DFT results

Calculations on orthorhombic MnCuGe (manganese copper germanide) in Cmcm with r²SCAN yield a G of 44 GPa and a Young's modulus of 114 GPa.
With r²SCAN, we obtain for cubic Sc-Be-Pb compound Sc<sub>3</sub>BePb in Pm-3m a G of 42.8 GPa and a Young's modulus of 104 GPa.
Calculations on monoclinic Be<sub>2</sub>MnO<sub>4</sub> (beryllium manganese oxide) in C2/m with r2SCAN+U yield a G of 120 GPa and a Young's modulus of 297 GPa.
Calculations on orthorhombic RbMn<sub>2</sub>AlO<sub>6</sub> (rubidium manganese aluminum oxide) in Cmcm with r2SCAN+rVV10 yield a G of 41 GPa and a Young's modulus of 104 GPa.
With r2SCAN+rVV10, we obtain for Sc3BeB4C in P-6 a G of 183.2 GPa and a Young's modulus of 412 GPa.
Calculations on tetragonal Y-Ni compound YNi in I4<sub>1</sub>/amd with r²SCAN yield a G of 22 GPa and a Young's modulus of 61 GPa.
Calculations on orthorhombic As1 Te4 Tl1 Yb2 in Cmm2 with r²SCAN yield a G of 22 GPa and a Young's modulus of 55 GPa.
Calculations on rhombohedral CuCoF<sub>6</sub> (copper cobalt fluoride) in R-3 with r²SCAN yield a G of 53 GPa and a Young's modulus of 123 GPa.
Calculations on monoclinic Cu2 Se3 Si1 in Cc with r2SCAN+rVV10 yield a G of 32 GPa and a Young's modulus of 83 GPa.
With r²SCAN, we obtain for NaLiGd2O4 in P2/c a G of 50 GPa and a Young's modulus of 129 GPa.
Calculations on orthorhombic Rb<sub>5</sub>Mn<sub>6</sub>F<sub>17</sub> (rubidium manganese fluoride) in Immm with r2SCAN+U yield a G of 29 GPa and a Young's modulus of 74 GPa.
With r2SCAN+rVV10, we obtain for orthorhombic Cu<sub>2</sub>GaTe<sub>3</sub> (copper gallium telluride) in Imm2 a G of 20 GPa and a Young's modulus of 55 GPa.